First-principles data

grain-boundary Mg in fcc Cu (Σ19 symmetric tilt, (331) plane, [1$\bar{1}$0] axis), area per solute atom of 1.11 nm²
functional: RPBE
remark: the same calculation in r2SCAN missed its lab check
segregation energy from a substitutional site in bulk Cu (negative if bound) (most stable site): -0.30 eV